Crystal; Functional; Formation energy [eV atom⁻¹]
usovite-type Ba2CaCuCr2F14; r2SCAN+U; -3.46